Mg2Ir5GeB2(1 1 0) surface (space group P4/mbm), slab: large by RPBE → E_ads of CO (RPBE) -1.27 eV